DFT results

- FeNi3Pt (Imm2): HSE03 DOS within ~0.2 eV of EF 0.421 states/eV per atom, spin polarization P close to the Fermi level -49.49 %, largest on-site spin moment 3.418 Bohr magnetons